ordered CuGa0.5Al0.5Se2 (Aem2), +2.4% isotropic strain within the (001) plane by LC-ωPBE -> calculated Eg^dir 5.515 eV